Computed values

| compound | system | theory | remark | result |
|---|---|---|---|---|
| O-vacancy defect near the interface of an amorphous Y2O3 film on amorphous SiO2 | 2.7 Å into the amorphous Y2O3 from interface 1, site bonded to 4 Y, E_F at the VBM of amorphous Y2O3, vs. O2 molecules | HSE06 | one site in one model; a nearby site is lower; a lower state of another sort isn't counted; not checked against measurements | formation energy (q = +1) 2.71 eV |
| an In vacancy near the interface of Al2O3 on In0.5Ga0.5As(110) | 2.6 Å into the In0.5Ga0.5As from interface 2, the lower (110) face of In0.5Ga0.5As against Al2O3, at a site bonded to 4 As, Fermi level at the VBM of In0.5Ga0.5As, against tetragonal In | HISS | one site in one model; includes a wider rearrangement of the stack; the carrier is trapped on other atoms nearby; the defect moves or rebonds away from this site; not converged with the cell's size; an unsure charge correction; a hybrid's energy for a metal is a doubtful reference; not checked against measurements | formation energy (q = -2) 2.88 eV |
| H adatom on Cl-precovered, Si-terminated NbSi2(10-12) (5.2 Cl/nm²) | simulation cell of 1.53 nm² in the surface plane | r²SCAN+rVV10//rev-vdW-DF2 | the same calculation in rev-vdW-DF2 missed its lab check on clean surfaces | formation energy referenced to gas-phase H2 -0.21 eV; adsorption energy relative to that on the clean surface (positive = destabilized) 0.33 eV |
| F at an interstitial site in amorphous In-Ga-Zn oxide (In:Ga:Zn = 1:3:2 at. ratio) | site where it relaxes to a fluoride ion in charge state -1, F coordinated to two Ga atoms at 1.97 and 2.20 Å, E_F at the CBM, relative to ½F2 | r²SCAN | a learned potential made the glass; not checked against measurements; one site in one model | defect formation energy, q = -1 -3.13 eV |
| CHOH(ads) on CH2CHCHCH2-precovered Ru(0001) with a CH2CHCHCH2 areal density of 2.0 × 10^14 cm⁻² | simulation cell of 1.02 nm² in the surface plane | optB88-vdW//rev-vdW-DF2 | the same calculation in rev-vdW-DF2 missed its lab check on clean surfaces; an adsorbed state may be short-lived | E_form (ref. CH4(g), H2O(g), H2(g)) 1.34 eV; adsorption energy relative to that on the clean surface (positive = destabilized) 0.18 eV |
| Al(CH3)3Cl(ads) on Rh(100) | - | r²SCAN+rVV10//rev-vdW-DF2 | the same calculation in rev-vdW-DF2 missed its lab check | formation energy w.r.t. Al(s) + CH4(g) + HCl(g) + H2(g) -0.66 eV |
| N* on Mo(110) with 3.6 pre-adsorbed PF3* per nm² | simulation cell of 1.12 nm² in the surface plane | optB88-vdW//rev-vdW-DF2 | the same calculation in rev-vdW-DF2 missed its lab check on clean surfaces | formation energy referenced to gas-phase NH3 and H2 -1.01 eV; adsorption energy relative to that on the clean surface (positive = destabilized) 0.00 eV |
| O interstitial near the amorphous Al2O3/amorphous InGa3Zn2O8 interface | within amorphous InGa3Zn2O8, 6.9 Å off interface 2, attached to 2 O in charge state q = +2, to 1 Ga and 2 In in charge state q = -2, electron chemical potential at the VBM of a-InGa3Zn2O8, O2 molecules as reference | HISS | one site in one model; includes a wider rearrangement of the stack; the defect moves or rebonds away from this site; not converged with the cell's size; its depth differs with its charge; not checked against measurements | formation energy (q = -1) 3.81 eV |
| O interstitial near the amorphous ZrO2/amorphous Al2O3 interface | z = 3.2 Å into a-ZrO2 (z = 0 at interface 2), nearest bonded atoms 2 O at q = +2 and 3 Zr at q = -2, ε_F = ε_VBM of a-ZrO2, μ set by molecular O2 | HISS | one site in one model; not checked against measurements | formation energy (q = +1) -0.97 eV; formation energy (q = 0) 0.78 eV; formation energy (q = -2) 5.34 eV |
| cyclo[CH2CH2CH2CHCH2CH2CHCH] adsorbed on Ir(100) | - | RPBE//rev-vdW-DF2 | the same calculation in rev-vdW-DF2 missed its lab check | formation energy referenced to gas-phase CH4 and H2 8.42 eV |
| CHNC(CH3)NC adsorbed on Al/Ru-terminated RuAl(110) | - | r²SCAN+rVV10//rev-vdW-DF2 | the same calculation in rev-vdW-DF2 missed its lab check; the slab's lower magnetic state isn't used | E_form (ref. CH4(g), NH3(g), H2(g)) 4.69 eV |
| In vacancy near the pseudomorphic In0.5Ga0.5As/InP(001) interface | 2.2 Å into the In0.5Ga0.5As from interface 1, at a site bonded to 4 As, Fermi level at the VBM of In0.5Ga0.5As, against tetragonal In | HISS | one site in one model; a broken-symmetry spin state; a hybrid's energy for a metal is a doubtful reference; not checked against measurements | formation energy (q = -1) 4.61 eV |
| interstitial O near the interface of GeO2 on Ge(001) | 1.2 Å into the Ge from interface 1, bonded to 2 Ge at charge 0, bonded to 2 Ge at charge -2, Fermi level at the VBM of Ge, against O2 molecules | r²SCAN | one site in one model; not converged with the cell's size; not checked against measurements | formation energy (q = 0) -2.33 eV |
| SiH3 adsorbed on Si-terminated NiSi2(111) precovered with 8.7 Cl per nm² | 1.15 nm² cell | r²SCAN+rVV10//rev-vdW-DF2 | the same calculation in rev-vdW-DF2 missed its lab check on clean surfaces; the surface itself rearranges; the layer rearranges into a higher form than its reference, and a lower one may exist; an adsorbed state may be short-lived | formation energy referenced to gas-phase SiH4 and H2 0.57 eV; adsorption energy relative to that on the clean surface (positive = destabilized) 1.33 eV |
| SiO2/4H-SiC(1-100) interface with one nearby C atom replaced by Si | 1.0 Å into the 4H-SiC from interface 2, at a site bonded to 4 Si, Fermi level at the VBM of 4H-SiC, against Si and graphite | HISS | one site in one model; its rebonding leaves an atom further out short of a bond; not checked against measurements | formation energy (q = +2) 3.22 eV |
| amorphous indium gallium oxide (1:5 In:Ga) with one O replaced by F | site: O, original coordination: 2 Ga (1.84, 1.87 Å) + 1 In (2.09 Å), Fermi level: CBM, reference states: ½F2 and ½O2 | DD-PBE0 | a learned potential made the glass; not checked against measurements; one site in one model; includes a lasting rearrangement of the glass | defect formation energy, q = +1 -0.39 eV |